Within PBE0-D3(BJ)/SMD//B3LYP-D4 with no outer waters, the aqueous half-reaction [SnF4(OH)2]²⁻ + 2 H⁺ + 2 e⁻ ⇌ [SnF4]²⁻ + 2 H2O (remark: the same calculation in ωB97M-V/SMD missed its lab check; the method's mean absolute error on like measurements is 0.38 V) is found to have an E° vs SHE of -0.01 V.